DFT results

[GGA-PBEsol] Y₃Zr₃Sb₅As [Cm, No. 8]: density of states within about 0.4 eV of the Fermi level = 0.478 states/eV per atom, shear modulus (Hill average) = 41.71 GPa, Young's modulus (Hill average) = 107.4 GPa, highest zone-centre vibration of the computed cell = 215.8 cm⁻¹, energy of mixing from YZrSb2 and YZrAs2 in the R-3m structure = 7.593 meV/atom, Poisson's ratio (Hill average) = 0.288
[LDA] Zr₆ScGa₂N₃ [C2/m, No. 12]: density of states within about 0.4 eV of the Fermi level = 0.771 states/eV per atom